Calculations on tetragonal Mn3Co3GaSi (P4mm, tetragonal) with SevenNet-l3i5 (machine-learned potential) (remark: doubtful: it relaxed to a cell whose proportions differ from the given one's by over 8%) yield a formation energy of -0.21 eV per atom.